GGA-PBEsol predicts that Ga5N3As2 in Cm has a D(E) averaged from about 0.2 eV below to about 0.2 eV above E_F of 0.058 states/eV per atom.

HSE predicts that SrNi2SiGe in I4mm has a theoretical E_g of 0.00 eV.